Crystal & System & Method & Remark & Result \\
\hline
homogeneous gas-phase protolytic reaction between NbF₃I₂ and HI producing NbF₂I₃ and HF & - & r2SCAN-D4//ωB97X-D3(BJ) & the same calculation in ωB97M-V missed its lab check on activation energies; the saddle lies below the separated products & activation enthalpy at 298 K relative to the separated reactants on the singlet surface 26.2 kJ/mol \\
the gas-phase abstraction Rh(MeCp)(chd) + F → Rh(cyclo[C(CH2)CHCHCHCH])(chd) + HF & chd: 1,3-cyclohexadiene & PBE0-D3(BJ)//ωB97X-D3(BJ) & the same calculation in ωB97M-V missed its lab check on activation energies & ΔH‡(298 K) relative to separated reactants on the doublet surface -158.8 kJ/mol \\
the gas-phase reaction Hf(MeCp)2(CH3)2 + SiH3OSiOSiH3 → Hf(Si(CH3)(OSiH3)2)(MeCp)2(CH3) & second reactant: a molecular model of a twofold Si, which is a silylene; surface modeled: silica & ωB97M-V//ωB97X-D3(BJ) & not checked against measurements & activation enthalpy at 298 K relative to the separated reactants on the singlet surface -20.0 kJ/mol \\
exchange reaction WO(C₂H₅)F₃(g) + Zn(C₂H₅)₂(g) → WO(C₂H₅)₂F₂(g) + Zn(C₂H₅)F(g) & - & PW6B95-D3(BJ)//ωB97X-D3(BJ) & not checked against measurements; the saddle lies below the separated products & activation enthalpy at 298 K relative to the separated reactants on the singlet surface -9.6 kJ/mol \\
exchange reaction HfH₂(CH₃O)₂(g) + AlH₃(g) → HfH₃(CH₃O)(g) + AlH₂(CH₃O)(g) & - & r2SCAN-D4//ωB97X-D3(BJ) & not checked against measurements; the saddle lies below the separated products & activation enthalpy at 298 K relative to the separated reactants on the singlet surface -69.0 kJ/mol \\
homogeneous gas-phase protolytic reaction between SiHCl₂I and HI producing SiCl₂I₂ and H₂ & - & r2SCAN-D4//ωB97X-D3(BJ) & the same calculation in ωB97M-V missed its lab check on activation energies & activation enthalpy at 298 K relative to the separated reactants on the singlet surface 158.2 kJ/mol \\
gas-phase protolytic ligand exchange between NbCl₅ and CH₃C(O)OH forming Nb(CH₃C(O)O)Cl₄ and HCl & - & PW6B95-D3(BJ)//ωB97X-D3(BJ) & the same calculation in ωB97M-V missed its lab check on activation energies & activation enthalpy at 298 K relative to the separated reactants on the singlet surface -2.5 kJ/mol \\
the gas-phase oxidative addition IrH(PF3)3 + Si2H6 → IrH(SiH3)2(PF3)3 & - & ωB97M-V//ωB97X-D3(BJ) & this method missed its lab check on activation energies & activation enthalpy at 298 K relative to the separated reactants on the singlet surface -6.3 kJ/mol \\
homogeneous gas-phase protolytic reaction between MoO₂Cl₂ and CH₃CH₂OH producing MoO₂(CH₃CH₂O)Cl and HCl & - & ωB97M-V//ωB97X-D3(BJ) & this method missed its lab check on activation energies & activation enthalpy at 298 K relative to the separated reactants on the singlet surface 21.4 kJ/mol \\
vapor-phase exchange reaction [Nb(N(CH₃)₂)5] + Al(CH₃)₃ → [Nb(N(CH₃)₂)4(CH₃)] + [Al(N(CH₃)₂)(CH₃)₂] & - & r2SCAN-D4//ωB97X-D3(BJ) & not checked against measurements; the saddle lies below the separated products & activation enthalpy at 298 K relative to the separated reactants on the singlet surface -16.2 kJ/mol \\
gas-phase formation of SiH₃SiCl₃ and SiCl₃N(CH₃)₂ from SiH₃N(CH₃)₂ and Si₂Cl₆ by silylation & - & ωB97M-V//ωB97X-D3(BJ) & not checked against measurements & activation enthalpy at 298 K relative to the separated reactants on the singlet surface 106.4 kJ/mol \\
oxidative addition reaction CoCl₂ + CH₃CH₂I → Co(C₂H₅)Cl₂I in the gas phase & - & ωB97M-V//ωB97X-D3(BJ) & this method missed its lab check on activation energies; backside and radical paths weren't searched & enthalpy of activation at 298 K relative to the separated reactants on the quartet path 95.8 kJ/mol \\
gas-phase oxidative addition Rh(hfac)(CO) + H₂O → RhH(hfac)(OH)(CO) & hfac: hexafluoroacetylacetonate & ωB97M-V//ωB97X-D3(BJ) & this method missed its lab check on activation energies & activation enthalpy at 298 K relative to the separated reactants on the singlet surface 18.1 kJ/mol \\
homogeneous gas-phase protolytic reaction between SiFI₃ and HI producing SiI₄ and HF & - & PW6B95-D3(BJ)//ωB97X-D3(BJ) & the same calculation in ωB97M-V missed its lab check on activation energies & activation enthalpy at 298 K relative to the separated reactants on the singlet surface 176.3 kJ/mol \\
the gas-phase protolysis WF3I3 + HI → WF2I4 + HF & - & PW6B95-D3(BJ)//ωB97X-D3(BJ) & the same calculation in ωB97M-V missed its lab check on activation energies & activation enthalpy at 298 K relative to the separated reactants on the singlet surface 68.0 kJ/mol \\
gas-phase protolysis Pt(CH3)2(cod) + CH3CH2OH → Pt(CH3CH2O)(CH3)(cod) + CH4 & cod: 1,5-cyclooctadiene & ωB97M-V//ωB97X-D3(BJ) & this method missed its lab check on activation energies & activation enthalpy at 298 K relative to the separated reactants on the singlet surface 120.3 kJ/mol \\